Simulation summary

Compound	Symmetry	Functional	Result
La3Bi2Se	Immm	r2SCAN+rVV10	calculated band gap 0.00 eV
tetragonal SnIn3Pt4La2	P-4m2	DFT (r2SCAN)	states at Fermi level with spin-orbit coupling 0.57 per eV per atom